Computed values

| Compound | System | Method | Remark | Energy referenced to the average over O sites, charge +1 [eV] |
|---|---|---|---|---|
| interstitial H in amorphous InGaZnO4 (cooled at 270 K/ps) | mean over O sites bonded to 4 In | r²SCAN | a learned potential made the glass; not checked against measurements | -0.13 |